LAK on r²SCAN geometries run on glassy InGaZnO4, O atom (bonded to 1 Ga and 3 Zn; 2.65 Å from the defect) at an O vacancy holding one H (charge -1; as H on metal; the missing O was bonded to 2 In and 2 Zn; nearest metals Zn at 1.6 Å, Zn at 2.2 Å, In at 2.3 Å, In at 2.6 Å and Zn at 3.1 Å) (remark: such values missed their lab check; a learned potential made the glass; it may ionize in a larger cell; metals trap two of the electrons, and in HSE06 such forms are almost never as stable as charge +1; includes a lasting rearrangement of the glass) finished: quadrupole coupling C_Q of ¹⁷O = 2.55 MHz